Calculated properties

According to PBE+D3, the (112̄0) CuPt-ordered In₀.₅Ga₀.₅Sb surface (R3m) (9.1 Å slab) has a calculated band gap of 0.64 eV. When bulk In0.5Ga0.5Sb (alloy, F-43m) is measured, the band gap is 0.34 eV.